Simulation summary

AlN, Ca_Al–V_N, μ_tot(q = 0) = 0 μB, μ_tot(q = -1) = 1 μB | DD-r2SCAN (remark: such values missed their lab check) | relaxation energy (charge 0, from the geometry of charge -1) 0.85 eV | Huang Rhys factor (charge 0, from the geometry of charge -1) 16 | effective phonon energy (charge 0, along the 0/-1 configuration coordinate) 47 meV | relaxation energy (charge -1, from the geometry of charge 0) 0.85 eV | Huang Rhys factor (charge -1, from the geometry of charge 0) 15 | effective phonon energy (charge -1, along the 0/-1 configuration coordinate) 48 meV